monoclinic ordered Cr2Se0.5S2.5 (C2) | r²SCAN+rVV10 | formation energy -1.01 eV atom⁻¹
orthorhombic Bi2UO6 (Pca2_1) | DFT-r2SCAN | formation energy -2.23 eV atom⁻¹
trigonal SnReCl6 (P-31c) | r²SCAN+rVV10 | formation energy -1.01 eV atom⁻¹
PtSi2P4 (P2/m) | r²SCAN+rVV10 | formation energy -0.34 eV atom⁻¹
RuB4 (P42/nmc) | DFT-r2SCAN | formation energy -0.01 eV atom⁻¹
monoclinic GdZn3O4 (P2_1/m) | DFT-r2SCAN | formation energy -2.11 eV atom⁻¹
hexagonal LiBaP (P6_3/mmc) | HSEsol | formation energy -1.06 eV atom⁻¹
LaCuSiTe4 (P-42m), no spin | r²SCAN+rVV10 | formation energy -0.71 eV atom⁻¹